DFT results

Formula, Space group, System, Functional, Remark, Result
Ba2HgCoO4, "P4/mmm, tetragonal", -, optB88-vdW, -, average DOS within approximately ±0.2 eV of the Fermi level 0.363 states/eV per atom; spin polarisation of the electronic states near the Fermi level -54.65 %; largest on-site spin moment 1.527 μB
MnCoB2, "Pmn21, orthorhombic", -, RPBE, -, average DOS within approximately ±0.2 eV of the Fermi level 0.496 states/eV per atom; spin polarisation of the electronic states near the Fermi level -47.96 %; largest on-site spin moment 1.653 μB
TiWC, "P3m1, trigonal", -, RPBE, -, average DOS within approximately ±0.2 eV of the Fermi level 0.316 states/eV per atom; avg. Fermi velocity vF 2.210 10⁵ m/s
SrAl2Si2, "P-3m1, trigonal", -, optB86b-vdW, -, average DOS within approximately ±0.2 eV of the Fermi level 0.129 states/eV per atom
SrZrZn4Sb4, P2/m, +3% biaxial strain in the (001) plane, PBEsol, -, average DOS within approximately ±0.2 eV of the Fermi level 0.516 states/eV per atom
ordered Si0.5Ge0.5, "P63/mmc, hexagonal", -, LDA, doubtful, average DOS within approximately ±0.2 eV of the Fermi level 0.355 states/eV per atom
Ni6BSi2, "P-62m, hexagonal", "under uniaxial strain of +1.6% in the [0001] direction, other dimensions fixed", PBE, -, average DOS within approximately ±0.2 eV of the Fermi level 0.447 states/eV per atom
Zr2CoCu, Pm, -, PBE, -, average DOS within approximately ±0.2 eV of the Fermi level 0.888 states/eV per atom; avg. Fermi velocity vF 2.327 10⁵ m/s
B2 SiRu, -, biaxially strained by +0.8% in the (001) plane, r2SCAN, doubtful, average DOS within approximately ±0.2 eV of the Fermi level 0.109 states/eV per atom
C54-TiSi2, -, "under uniaxial strain of +2.4% in the [010] direction, other dimensions fixed", PW91, "doubtful: the average over energy may be far from the value at the Fermi level itself, and can even change the other way", average DOS within approximately ±0.2 eV of the Fermi level 0.382 states/eV per atom
Au3In3N2Bi2, "P4mm, tetragonal", -, PBEsol, -, average DOS within approximately ±0.2 eV of the Fermi level 0.437 states/eV per atom
HfZr3CN3, "P3m1, trigonal", +2.25% shear deformation between [1-100] and [0001], SCAN, -, average DOS within approximately ±0.2 eV of the Fermi level 0.253 states/eV per atom
gamma-Nb4N3, I4/mmm, +2% biaxial strain in the (100) plane, PBEsol, -, average DOS within approximately ±0.2 eV of the Fermi level 0.416 states/eV per atom; strain-induced change in total energy 20.01 meV per atom; mean in-plane normal stress in the tension-positive convention 13.17 GPa
Ni2Au2In3Sn3, "P3m1, trigonal", biaxially strained by -0.8% in the (10-10) plane, rSCAN, -, average DOS within approximately ±0.2 eV of the Fermi level 0.303 states/eV per atom
NiCu7, "C2/m, monoclinic", biaxially strained by +2.4% in the (001) plane, LDA, -, average DOS within approximately ±0.2 eV of the Fermi level 0.353 states/eV per atom; strain-induced change in total energy 13.68 meV per atom; mean in-plane normal stress in the tension-positive convention 7.980 GPa
VSe2, -, sheet, PBE, doubtful, average DOS within approximately ±0.2 eV of the Fermi level 0.477 states/eV per atom; spin polarisation of the electronic states near the Fermi level -9.93 %; largest on-site spin moment 0.726 μB
TaNbS5, "Pm, monoclinic", -, PW91, -, average DOS within approximately ±0.2 eV of the Fermi level 0.594 states/eV per atom
TiCd, "P4/nmm, tetragonal", -, LDA, -, average DOS within approximately ±0.2 eV of the Fermi level 0.622 states/eV per atom; avg. Fermi velocity vF 3.587 10⁵ m/s
PtIrGeSi, "Pm, monoclinic", lattice fixed to that of PtNiGeSi, PBE, -, average DOS within approximately ±0.2 eV of the Fermi level 0.176 states/eV per atom
Zr2CN, "P4/mmm, tetragonal", -, PBE, -, average DOS within approximately ±0.2 eV of the Fermi level 0.255 states/eV per atom; avg. Fermi velocity vF 7.898 10⁵ m/s
ordered Hf0.8Zr0.2N, "R-3m, rhombohedral", under an applied pressure of 6 GPa, PBE, -, average DOS within approximately ±0.2 eV of the Fermi level 0.296 states/eV per atom
MnFePd3Ni3, P-4m2, -, r2SCAN, -, average DOS within approximately ±0.2 eV of the Fermi level 0.470 states/eV per atom; spin polarisation of the electronic states near the Fermi level -45.26 %; largest on-site spin moment 3.959 μB
hcp Hf, -, "under uniaxial strain of +2% in the [11-20] direction, other dimensions fixed", PBEsol, -, average DOS within approximately ±0.2 eV of the Fermi level 0.805 states/eV per atom; avg. Fermi velocity vF 3.969 10⁵ m/s
Co2Cu3Al3, "P-6m2, hexagonal", lattice fixed to that of Ir2Cu3Al3, PBEsol, -, average DOS within approximately ±0.2 eV of the Fermi level 0.729 states/eV per atom; largest on-site spin moment 0.000 μB